When Fe on Ga's site next to P on N's site in wurtzite GaN (space group P63mc) (charge -1, spin 2, about Cs symmetry, nucleus: Ga with 4 N at 1.90 to 1.96 Å, 3.27 Å from the atom with the most spin, mean of 2 alike) is calculated with HSE06 hybrid DFT (remark: the isotropic part lacks core polarization), the smallest-magnitude principal value of the ⁶⁹Ga hyperfine tensor is 7.06 MHz, the ⁶⁹Ga A-tensor eigenvalue of intermediate magnitude is 7.87 MHz and the ⁶⁹Ga principal hyperfine coupling constant (largest in magnitude) is 9.43 MHz.